Compound; Space group; Case; Theory; Remark; Result
Mo substituting for Si at the Σ11 (113)[1-10] symmetric tilt grain boundary in fluorite CoSi2; -; one solute atom per 0.94 nm²; DFT (PBEsol); "not checked against measurements; the fracture surfaces are metastable"; Rice-Wang change in work of separation per solute atom, solute left in its as-cleaved position (negative if embrittling) 0.55 eV
NH3 adlayer on the Ni(111) surface; -; 0.85 nm² cell; r²SCAN+rVV10//rev-vdW-DF2; "not checked against measurements; at best metastable in rev-vdW-DF2"; mean adsorption energy per adsorbate at 7.1 per nm² (negative values mean binding) -0.56 eV
the gas-phase dissociative electron attachment e⁻ + InMe(OH) → In(OH)⁻ + CH3; -; -; B2GP-PLYP-D3(BJ)//ωB97X-D3(BJ); not checked against measurements; thermochemical reaction threshold ΔE(0 K) 0.52 eV
3C-SiC; F-43m, #216; Cr substitutional on Si (Cr_Si), neutral, 2 unpaired electrons; hybrid DFT (HSE06); from a small supercell, whose images affect the defect strongly; "d_Cr–C (4 nearest C) 1.94 angstrom; longitudinal force constant ΦL(Cr–C) for the 4 C atoms nearest to Cr 10.6 eV/Å²"
amorphous Si2N2O; -; reaction Si-O + H2 → Si-H + H-O of one molecule with one Si-O bond, at one 1.6 Å bond picked as typical, with the attacked Si bonded to 3 O and 1 N, and the leaving O to 2 Si at an angle of 145° to the bond; r²SCAN+rVV10; "this method missed its lab check on reaction energies; a learned potential made the glass; the attacked bond doesn't fully break"; "G(products) − G(reactants) at 25 °C with each gas at 1 bar 2.81 eV; G(products) − G(reactants) at 400 °C with each gas at 1 bar 3.30 eV; G(products) − G(reactants) at 900 °C with each gas at 1 bar 3.97 eV"
free-standing (-111) slab of monoclinic (P21/c) ZrO2 with 5 cation layers; -; with 4 × (O replaced by NH) on each face per 44 Å² cell; r²SCAN+rVV10; not checked against measurements; "mean cation–anion bond length in cation layer 1 (numbered from the surface, average of the two faces) 2.170 angstrom; mean cation–anion bond length in cation layer 2 (numbered from the surface, average of the two faces) 2.146 angstrom; mean cation–anion bond length in cation layer 3 (numbered from the surface, average of the two faces) 2.141 angstrom"
diffusion of the Si self-interstitial along the (101) twin boundary in MnP-type NiSi; -; -; DFT (r2SCAN); "not checked against measurements; a path might leave an antisite behind; the defect's lowest form includes an antisite, and might come apart"; "lowest-direction migration energy relative to bulk -0.91 eV; migration barrier in the easiest direction minus the bulk's, plus the segregation energy -3.88 eV"
amorphous SiO2 with 4.1 OH/nm²; -; "tetrakis(dimethylamido)hafnium adsorbed on a full inhibitor layer of methanesulfonic acid (bound by MeSO3H + OH* → CH3SO3* + H2O; 3.4 per nm²), less one molecule per cell,, 1.45 nm² cell, gas at 10 Pa"; transition-state theory on optB88-vdW//r²SCAN+rVV10; "not checked against measurements; one patch of a glass that a learned potential made; the slab has a lower form; with estimated vibrations"; common logarithm of the fraction of sites occupied by the intact molecule at equilibrium at 250 °C, disregarding reactions -10.1
Cu(110) with one top-layer Cu atom replaced by Mn; -; -; rev-vdW-DF2; this method missed its lab check on pure metals; "E_f(Mn_Cu) referenced to a free Mn atom and solid Cu -3.37 eV; impurity segregation energy, E(this site) − E(same site type 3.7 Å deep) 0.00 eV"
AlMe2Cl adsorbed on bare zinc-blende ZnS(110); -; coverage 0.82 per nm², intact; HSE06-D3//r²SCAN+rVV10; the same calculation in r2SCAN+rVV10 missed its lab check; E(adsorbate/surface) − E(surface) − ½E([AlMe2Cl]2) -1.05 eV
amorphous In-Zn oxide (In:Zn = 1:3); -; "Zn atom (neighbours O at 1.95, 1.98, 2.01 and 2.34 Å; nearest metal Zn at 2.79 Å; 2.11 Å from the defect) at an O vacancy (charge +1; the missing O was bonded to 1 In and 3 Zn; nearest metals In at 1.9 Å, Zn at 2.0 Å, Zn at 2.1 Å, Zn at 2.3 Å and Zn at 3.4 Å)"; LAK on r²SCAN geometries; "a learned potential made the glass; it may ionize in a larger cell; this form is never the stable one in HSE06"; "s-orbital spin population in the atom's PAW sphere 0.008 electrons; p-orbital spin population in the atom's PAW sphere 0.007 electrons; d contribution to the atomic spin moment inside the PAW sphere 0.005 electrons"
non-crystalline Ga2O3; -; "O atom (bonded to 3 Ga; 2.40 Å from the defect) (the lower in coupling of 2 such) at an O vacancy holding two H (charge 0; as two H on metals; the missing O was bonded to 4 Ga; nearest metals Ga at 1.8 Å, Ga at 2.1 Å, Ga at 2.2 Å, Ga at 2.3 Å and Ga at 3.2 Å)"; LAK on r²SCAN geometries; "such values missed their lab check; a learned potential made the glass"; ¹⁷O QCC (C_Q) -4.45 MHz
P at the symmetric (11-23)[1-100] tilt GB in Ru (hcp); -; substituting for Ru, 1.21 solute atoms per nm²; r²SCAN + Landauer transport; "this method missed its lab check on pure metals' clean boundaries; may not be converged"; "solute-induced increase in specific grain boundary resistance 0.029 fΩ m²; RA product 0.678 fΩ m²; R̄ 54.2 %; area-normalized Landauer conductance 0.7989 ×10¹⁵ S/m²"
amorphous multicomponent oxide with In, Ga and Zn cations in a mole ratio of 2:1:3; -; "In atom (bonded to 4 O and 1 H; to 4 O without the defect; 1.96 Å from the defect) at interstitial H (charge -1; as H on metal; nearest metals Zn at 1.7 Å, In at 2.0 Å, Zn at 3.0 Å, In at 3.0 Å and Zn at 3.5 Å)"; DFT (r2SCAN); "such values missed their lab check, which had only other elements; a learned potential made the glass; usually not the lowest form at this charge"; "¹¹⁵In nuclear quadrupole coupling constant (C_Q) -169 MHz; quadrupolar asymmetry 0.49"
Sb substituting for Si at the (112)[1-10] symmetric tilt grain boundary in C11b WSi2; -; substituting on the most compressed Si site, one solute atom per 0.82 nm²; DFT (r2SCAN); not checked against measurements; E_seg vs. substitutional solute in bulk WSi2 (E_seg < 0: segregation favored) 0.27 eV
ZrRhGa; P-62m; r2SCAN structure; r²SCAN+SOC + Boltzmann transport with a constant mean free path; "the same calculation in r2SCAN missed its lab check; so anisotropic that a polycrystal's value can lie far from the mean"; "ordinary low-field Hall coefficient RH for B ∥ a at 295 K (negative for electrons) -1.90 ×10⁻¹⁰ m³/C; initial slope dρ_H/dB of the ordinary Hall resistivity at 295 K for B ∥ c (negative if electron-like) 6.67 ×10⁻¹⁰ m³/C; ordinary Hall effect (OHE) coefficient averaged over orientations at 295 K (weak field, negative for electrons) 0.954 ×10⁻¹⁰ m³/C"
SrHfO3 perovskite with 1 Mg on Hf sites and 1 oxygen vacancy per 8 f.u.; -; lowest arrangement found, stress-free, space group P1, pseudocubic axes a ≤ b ≤ c, single domain at 0 K and fixed strain; DFT (LDA); not checked against measurements; "effective k value along a over ±1 MV/cm 27.0; P_ind at 1 MV/cm along the less polarizable of +a and −a 2.30 μC/cm²; capacitive energy density at an a-axis electric field of 1 MV/cm with the stiffer polarity 1.14 J/cm³; ΔPa at E = 1 MV/cm (softer polarity) 2.31 μC/cm²; stored energy density ∫E dP from 0 to 1 MV/cm along a, in the softer sense 1.15 J/cm³"
CH3C(CH3)NCCH* dissociation to CH3C(CH2)NCCH* + H* on the CoSi(100) surface exposing both Co and Si; -; -; harmonic transition-state theory on rev-vdW-DF2; this method missed its lab check on barriers; "log10 of the forward rate constant in s⁻¹ at 200 °C 9.0; log10 of the forward rate constant in s⁻¹ at 300 °C 9.5; log10 of the forward rate constant in s⁻¹ at 400 °C 9.8; log10 of the reverse rate coefficient in s⁻¹ per surface site at 300 °C, for unit coverages of the reacting species 8.5; base-10 logarithm of the reactive sticking coefficient at 300 °C 0.0"
gaseous furan; -; -; CCSD(T)//ωB97X-D3(BJ); -; "vertical ionisation energy (VIE) 9.09 eV; adiabatic IP 8.84 eV"
gas-phase EI fragmentation pathway WH6 + e⁻ → WH5 + H⁺ + 2e⁻; -; -; PBE0-D3(BJ)//ωB97X-D3(BJ); not checked against measurements; thermochemical reaction threshold ΔE(0 K) 16.31 eV
amorphous ternary oxide containing gallium and zinc in a mole ratio of 1 to 2; -; "O atom (bonded to 1 Ga and 2 Zn; to 2 Ga and 2 Zn without the defect; 2.70 Å from the defect) at an O vacancy holding two H (charge 0; as two H on metals; the missing O was bonded to 2 Ga and 1 Zn; nearest metals Ga at 1.8 Å, Zn at 2.0 Å, Zn at 2.5 Å, Zn at 2.6 Å and Zn at 3.5 Å)"; LAK on r²SCAN geometries; "such values missed their lab check; a learned potential made the glass; includes a lasting rearrangement of the glass; the sign means little, as η is near 1"; ¹⁷O QCC (C_Q) 4.04 MHz
Cu2O(100) with 5.6 bridging OH per nm² (a model of copper's native oxide), carrying the product of Ru(tmm)(CO)3 → Ru(tmm)(CO)2* + CO; -; H2 adsorbed, 1.43 nm² cell; r²SCAN+rVV10; "not checked against measurements; the precursor's own reaction is doubtful"; molecular adsorption energy (negative if bound) -0.09 eV
amorphous multicomponent oxide with In, Ga and Zn cations in a mole ratio of 2:1:1; -; "Zn atom (bonded to 4 O; to 5 O without the defect; 3.99 Å from the defect) at an O vacancy (charge 0; the missing O was bonded to 2 In, 1 Ga and 1 Zn; nearest metals Zn at 1.4 Å, In at 2.3 Å, In at 2.4 Å, Ga at 2.4 Å and Zn at 3.5 Å)"; LAK on r²SCAN geometries; "such values missed their lab check; a learned potential made the glass; it may ionize in a larger cell; the sign means little, as η is near 1"; ⁶⁷Zn NMR quadrupolar coupling parameter C_Q -24.9 MHz
amorphous ternary oxide containing gallium and zinc in a mole ratio of 5 to 1; -; "O atom (bonded to 3 Ga; 2.89 Å from the defect) at interstitial H (charge -1; as H on metal; nearest metals Ga at 1.6 Å, Ga at 2.1 Å, Ga at 3.0 Å, Ga at 3.1 Å and Zn at 3.3 Å)"; DFT (r2SCAN); "not checked against measurements; a learned potential made the glass; usually not the lowest form at this charge; includes a lasting rearrangement of the glass; without the cell's charged background, about 0.2 eV higher per unit of positive charge; with the core hole its sign may differ"; "initial-state contribution to the O 1s binding energy shift from the average over O atoms in the defect-free film 0.38 eV; defect-induced initial-state shift in the O 1s binding energy of the same atom -0.04 eV"